First-principles data

We ran r²SCAN+rVV10 on BMe3 adsorbed on Ru(0001), with a quarter layer of O in hcp hollows (2×2) (molecular adsorbate, areal density 0.99 nm⁻²) (remark: not checked against measurements) and found that its adsorption energy (negative if bound) is -0.81 eV.

When SiH2Cl2 adsorbed at the bare (0001) face of α-Al2O3 (molecular adsorbate, areal density 0.73 nm⁻²) is calculated with HSE06-D3//r²SCAN+rVV10 (remark: not checked against measurements; at best metastable, as a reacted form is lower in r2SCAN+rVV10), the adsorption energy (negative if bound) is -1.10 eV.

When SiH2(NHtBu)2 adsorbed on amorphous SiO2 with 4.1 OH per nm² (molecular adsorbate, areal density 0.69 nm⁻²) is calculated with ωB97M-V//r²SCAN+rVV10 (remark: the same calculation in r2SCAN+rVV10 missed its lab check; one small patch, and a learned potential made the glass; the surface is metastable, as it has a lower form), the adsorption energy (negative if bound) is -1.26 eV.

We ran ωB97M-V//r²SCAN+rVV10 on AlCl3 on the (001) face of fluorinated monoclinic HfO2 with 7.6 bridging F/nm² (molecular adsorbate, areal density 0.95 nm⁻²) (remark: not checked against measurements; one of several forms of this termination; counts from the monomer, though the vapour can be largely dimers; the surface is metastable, as it has a lower form) and found that its adsorption energy (negative if bound) is -2.48 eV.

When ZrCl4 on the 2×1 Si(100) surface, each dimer half OH- and half H-terminated, with the OH ends all on one side of the row (molecular adsorbate, areal density 0.85 nm⁻²) is calculated with HSE06-D3//r²SCAN+rVV10 (remark: not checked against measurements), the adsorption energy (negative if bound) is -1.38 eV.

When O2 adsorbed on TiN(111), with a full layer of O in the places of the next N, and H on one O in three (coverage 1.08 per nm², intact) is calculated with vdW-DF2 (remark: not checked against measurements; an idealized termination; at best metastable, as a reacted form is lower in r2SCAN+rVV10; a bond of the surface opens), the adsorption energy (negative if bound) is -3.13 eV.

We ran r²SCAN+rVV10 on benzotriazole adsorbed on β-Si3N4(0001) with 6.0 F and 6.0 NH per nm² (coverage 0.67 per nm², intact) (remark: not checked against measurements) and found that its adsorption energy (negative if bound) is -0.71 eV.